crystal	space group	system	theory	remark	result
Nb3MoC2N2	Pmm2	-	PBEsol	-	computed energy band gap 0.00 eV
ZnGeO3	R-3	with the lattice vectors of ZnSnO3	PBEsol	doubtful	ε_s 58.6
HBr phase III	Cmc2_1	under 1.5 GPa	evGW0@r2SCAN	-	computed direct band gap 7.953 eV
CoPtMn	Imm2	-	PBEsol	doubtful	formation energy from the elements -0.08 eV per atom
YRhIn2	Cmcm	-	r²SCAN	-	K_0 96 GPa
InGaSn2	P4/mmm	-	PBEsol	without LO-TO splitting	highest-frequency Γ mode without LO–TO splitting 127 cm^-1
TiTaMoRu3	P3m1	-	optB86b-vdW	-	volume 15.0 Å³ per atom
PI3	P-1	-	GW (G₀W₀@PBE)	-	computed energy band gap 3.18 eV
SrCaO2	I4_1/amd	-1.5% [110] uniaxial strain	rigid-ion Morse (force field)	-	volume 15.2 Å³ per atom
HfZr3C4	Pm-3m	-	PET-OMat-S (machine-learned potential)	-	volume 12.9 Å³ per atom
MgCdSeTe	I2_12_12_1	-	HSE06	-	computed direct band gap 2.146 eV
Na2ClBr	P-4m2	-	r²SCAN	-	volume 32.1 Å³ per atom
Tl2HgSiSe4	I-42m	sheared by +3.6% between the [110] and [001] axes	r²SCAN	without LO-TO splitting	highest-frequency Γ mode without LO–TO splitting 396 cm^-1
MgAl2Se4	P-42m	-	r²SCAN	-	K_0 45 GPa
TiSi2C3	P3m1	-	MACE-MPA-0 (machine-learned potential)	without LO-TO splitting	highest-frequency Γ mode without LO–TO splitting 722 cm^-1
TiAuIn	F-43m	on the lattice of HfAuIn	HSE06	-	computed energy band gap 0.67 eV